Calculations on Hg4MgS3Se2 in R3m, No. 160 with GGA-PBEsol yield an enthalpy of formation of -0.43 eV atom⁻¹.